Computed values

PBEsol predicts that the Hf5Se4(110) surface in I4/m (slab thickness = 21.9 Å) has a density of states N(E) averaged over approximately E_F ± 0.2 eV of 0.486 states/eV per atom.
PBEsol predicts that a (11-20)-oriented slab of LiCrSe2 (approximately 7 Å thick, {110} in cubic notation) has a lattice parameter a of 6.328 Å, a b of 6.520 Å, an average nearest-neighbour interatomic distance of 2.454 Å and a thickness excluding van der Waals radii of 5.701 Å.